Simulation summary

crystal	case	theory	remark	energy relative to the average O site (charge +1) [eV]
hydrogen interstitial in melt-quenched amorphous InGaZnO₄ (270 K/ps)	averaged over the O sites of 2 In + 1 Zn type	DFT (r2SCAN)	a learned potential made the glass; not checked against measurements	-0.36